| formula | symmetry | case | theory | result |
|---|---|---|---|---|
| ScInO3 | R-3 | Ho on In's site, in the growth that favours it most | r2SCAN with HSE06 band edges | E_f(q = 0, EF = E_VBM) 0.18 eV |
| ZnIn2Se3Te | No. 82 | random mixed crystal | DFT-HSE06 | theoretical band gap Eg 1.64 eV |